GGA-PBEsol gives CaBi2O6 (space group P-31m) (ε_biax = +0.5% in the (10-10) plane) a volume of 14.8 Å³/atom.

GGA-PBEsol gives ordered CdS0.75Te0.25 (space group Pm) a mean electron mass of 0.09 m_e.

rev-vdW-DF2 gives ordered LiMg0.5Hg0.5N (space group R3m) (remark: doubtful: it includes the strain energy of another functional's geometry) an energy of formation of -0.23 eV/atom.

LDA (VWN) predicts that hexagonal close-packed Ni (ε_biax = -3% in the (10-10) plane) has a computed band gap of 0.00 eV. When unstrained Ni (Fm-3m) is measured, the band gap is 0 eV (a metal, no gap).

DFT-LDA predicts that Sc3Ga (space group Pm-3m) has a density of states within about 0.2 eV of the Fermi level of 1.600 states/eV per atom and a mean Fermi velocity of 1.970 10⁵ m/s.

PET-OMat-S (machine-learned potential) gives NiCoPd3Al (space group P-6m2) a shear modulus (Hill average) of 41.83 GPa, a Young's modulus (Hill average) of 115.3 GPa, an elastic constant C11 of 250.4 GPa, an elastic constant C12 of 136.2 GPa, an elastic constant C13 of 94.08 GPa and an elastic constant C33 of 277.0 GPa.

MACE-MPA-0 (machine-learned potential) predicts that CdHgZn2Te2Se2 (space group P1) has an energy of formation of -0.48 eV/atom.

HSE12 predicts that NbW3Co8 (space group P-4m2) has a computed band gap of 0.00 eV.

GGA-PBEsol predicts that ordered Cs1.5Rb0.5S (space group P-4m2) has a volume of 41.6 Å³/atom.

r²SCAN gives cristobalite-type GeO2 (space group P41212) a mean electron mass of 0.44 m_e.

rVV10 gives S2As2O9 (space group P21/c) (at 2 GPa) a hole mass (harmonic mean over directions) of 2.111 m_e.

r2SCAN+D3(BJ) gives TaMo3Se8 (space group P-6m2) (ε_biax = -1.6% in the (0001) plane) a density of states within about 0.4 eV of the Fermi level of 0.205 states/eV per atom, an energy relative to the unstrained cell of 7.970 meV/atom and a mean in-plane stress, positive in tension of -3.777 GPa.

r2SCAN+D3(BJ) predicts that YOBr (space group R-3m) (on the lattice of YOCl) has a computed band gap of 4.14 eV.

r²SCAN predicts that Li2MgSnS4 (space group I-4) has an energy of formation of -1.24 eV/atom.

AM05 gives Mg2Cd2Zn3S7 (space group Cm) a mean electron mass of 0.19 m_e.

WC gives Pb2CdH6 (space group I4/mmm) an energy of formation of 0.34 eV/atom.

PET-OMat-S (machine-learned potential) predicts that ScVIr6 (space group P4/mmm) (under +0.75% shear between [100] and [001]) has an energy relative to the unstrained cell of 0.553 meV/atom and a shear stress of 1.593 GPa.

MACE-MPA-0 (machine-learned potential) predicts that Nb5In11 (space group P4mm) has a bulk modulus of 97 GPa.

GGA-PBEsol gives MoCu3S4 (space group P-43m) a density of states within about 0.4 eV of the Fermi level of 0.773 states/eV per atom, a spin polarisation near the Fermi level of 11.54 % and a largest spin moment on one atom of 0.230 μB.

vdW-DF gives Ba2IrPtO6 (space group Fm-3m) a volume of 14.5 Å³/atom.

BEEF-vdW predicts that ordered Sc4As0.5P0.5Bi3 (space group Immm) (ε_biax = -0.5% in the (100) plane) has a density of states within about 0.4 eV of the Fermi level of 0.300 states/eV per atom, an energy relative to the unstrained cell of 0.475 meV/atom and a mean in-plane stress, positive in tension of -0.576 GPa.

HSE12s gives YScO3 (space group Pnma) (-1% axial strain in the [001] direction) an onset of strong absorption (10 per μm) of 7.079 eV, a reflectance at 589 nm of 10.75 %, a refractive index at 589 nm of 1.976, an extinction coefficient at 589 nm of 0.000, a refractive index at 193 nm of 2.438 and an extinction coefficient at 193 nm of 0.000.

GGA-PBEsol predicts that ordered Ti0.75Hf0.25Mn (space group Fmmm) (constrained to the Ti3TaMn4 lattice) has a computed band gap of 0.00 eV.

HISS predicts that ordered Ga2CS0.5Te0.25Se0.25 (space group Imm2) has a density of states within about 0.4 eV of the Fermi level of 0.193 states/eV per atom.

PET-OMAD-S+D3(BJ) (machine-learned potential) gives AlPGeS (space group P3m1) a shear modulus (Hill average) of 35.68 GPa, a Young's modulus (Hill average) of 87.41 GPa, an elastic constant C11 of 131.3 GPa, an elastic constant C12 of 26.69 GPa, an elastic constant C13 of 20.01 GPa and an elastic constant C33 of 89.65 GPa.

TM gives ZrNb3AlN5 (space group Imm2) a computed band gap of 0.00 eV.

DFT-LDA gives Mg2Pb5S5Se2 (space group R3m) (remark: doubtful: it includes the strain energy of another functional's geometry) an energy of formation of -0.80 eV/atom.

rVV10 predicts that CI2OS (space group P21/c) has a lowest optical phonon at the zone centre (negative if imaginary) of 18.81 cm⁻¹.

r2SCAN+SOC gives Ta3Nb3Pt2 (space group Pmm2) a volume of 17.2 Å³/atom.

r2SCAN+D3(BJ) predicts that C2I4O2Pt2 (space group C2/c) (+1.6% (010) biaxial strain, out-of-plane dimension fixed) has an energy relative to the unstrained cell of 0.917 meV/atom and a mean in-plane stress, positive in tension of 0.307 GPa.

r²SCAN predicts that ordered AlTa0.5Nb0.5O4 (space group Pnc2) (at a pressure of 12 GPa) has a computed band gap of 3.58 eV.

PET-OMAD-S (machine-learned potential) gives GePb8C3 (space group P3m1) an energy of formation of 0.85 eV/atom.